amorphous InGaZnO4, Zn atom (bonded to 4 O; 3.41 Å from the defect) at interstitial H (charge -1; as a hydroxyl; nearest metals Zn at 2.4 Å, Ga at 2.7 Å, In at 2.8 Å, In at 2.9 Å and Zn at 3.3 Å)
functional: HSE06 on r2SCAN geometries
remark: such values missed their lab check; a learned potential made the glass; metals trap two of the electrons, and in HSE06 such forms are almost never as stable as charge +1; includes a lasting rearrangement of the glass
⁶⁷Zn quadrupolar coupling constant C_Q: -16.0 MHz

amorphous phase of In-Ga-Zn-O with 1:1:4 cation stoichiometry, Zn atom (neighbours O at 1.96, 1.97 and 2.08 Å; H at 1.65 Å; nearest metal Zn at 2.87 Å; 1.65 Å from the defect) at interstitial H (charge -1; as H on metal; nearest metals Zn at 1.7 Å, In at 2.0 Å, Zn at 2.4 Å, Zn at 3.1 Å and Ga at 3.3 Å)
functional: r2SCAN meta-GGA
remark: such values missed their lab check; a learned potential made the glass; usually not the lowest form at this charge; the sign means little, as η is near 1
⁶⁷Zn quadrupolar coupling constant C_Q: 21.8 MHz
EFG asymmetry parameter η: 0.88